Calculated properties

[RPBE//rev-vdW-DF2] MoO2Br2* → MoOBr2* + O* step on Si-terminated t-MoSi2(112) at a N(CH3)2 precoverage of 4.0 nm⁻², 1.24 nm² cell (remark: the surface itself rearranges; the reactant is unbound in this method, so this means little): transition-state energy relative to the adsorbed reactant = 0.31 eV